- monoclinic CuIn5Se8 [C2], neutral Li in an interstitial position, 28-atom supercell, referenced to the pure elements: GGA-PBEsol (remark: doubtful) E_f -0.63 eV
- elpasolite Rb2NaVF6, neutral Rb vacancy defect, 30-atom supercell, referenced to the pure elements: AM05 (remark: doubtful: it includes the strain energy of another functional's geometry) E_f 2.60 eV
- tetragonal CsCdCl2Br [P4/mmm], neutral Cs vacancy defect, 40-atom supercell, referenced to the pure elements: r²SCAN E_f 5.87 eV
- cubic RbK2IrH6 [Fm-3m], neutral H vacancy defect, 30-atom supercell, referenced to the pure elements: BEEF-vdW (remark: doubtful: it includes the strain energy of another functional's geometry) E_f 1.32 eV
- triclinic GeBiTe3 [P-1], neutral F in an interstitial position, 30-atom supercell, referenced to the pure elements: SevenNet-0 (machine-learned potential) (remark: doubtful: it includes the strain energy of another functional's geometry) E_f -2.08 eV
- rhombohedral Mo2RuNiSi2 [R3m], neutral Ru vacancy defect, 24-atom supercell, referenced to the pure elements: BEEF-vdW (remark: doubtful: it includes the strain energy of another functional's geometry) E_f 0.39 eV
- triclinic CaSb2S4 [P1], neutral native S interstitial, 28-atom supercell, referenced to the pure elements: LDA (remark: doubtful: it includes the strain energy of another functional's geometry) E_f 0.14 eV
- monoclinic ordered Sn1.5GeSi0.5N4 [Cm], neutral Ge antisite on the Sn site (4-fold site), 28-atom supercell, referenced to the pure elements: PET-OMAD-S (machine-learned potential) E_f -0.28 eV
- tetragonal VW2B2 [P4/mbm], neutral W vacancy defect, 30-atom supercell, referenced to the pure elements: SG4 (remark: doubtful: it includes the strain energy of another functional's geometry) E_f 3.53 eV
- MgYAu4Al2 [R-3m], neutral Al vacancy, 32-atom cell, from the pure elements: SCAN+rVV10 (remark: doubtful: it includes the strain energy of another functional's geometry) E_f 1.62 eV
- triclinic ordered SnS1.5Te0.5 [P1], neutral Te vacancy defect (site 2 of 2), 24-atom supercell, referenced to the pure elements: rVV10 E_f 0.23 eV
- Ni3Sn2Sb2 [P1], neutral Ni-on-Sb antisite (5-fold site), 35-atom cell, from the pure elements: r2SCAN+rVV10 (remark: doubtful: it includes the strain energy of another functional's geometry) E_f 1.09 eV